| Compound | Theory | Remark | Pressure [GPa] |
|---|---|---|---|
| glassy BC:H (8 at.% B, 86 at.% C and 6 at.% H, mass density 3.199 g cm⁻³) | r2SCAN+rVV10 | a learned potential made the glass; the glass is under strong stress | 21.7 |
| amorphous B60N40 at 2.316 g/cm³ | r2SCAN+rVV10 | a learned potential made the glass | -0.7 |